Simulation summary

Q: What does r²SCAN+SOC give for As at the N position (next to 1 Hf, 4 Nb and 1 Ti) in HfTi2NbN4 (P4mm) (sublattice concentration 1/16) (remark: doubtful: it includes the strain energy of another functional's geometry)?
A: The substitution energy is 4.07 eV.

Q: What does PET-OMat-S (machine-learned potential) give for Li substituting for Mg in SrMg2Rh (Cmcm) (1 in 16)?
A: The substitution energy is 0.35 eV.

Task: estimate the r²SCAN result for Mo at the As position in BaPtAs2O8 (P-3) (sublattice concentration 1/6).
Answer: substitution energy -1.79 eV

Q: What does LDA give for Lu at the Y position in M-yttrium niobate (sublattice concentration 1/4) (remark: doubtful: it includes the strain energy of another functional's geometry)?
A: The substitution energy is 0.39 eV.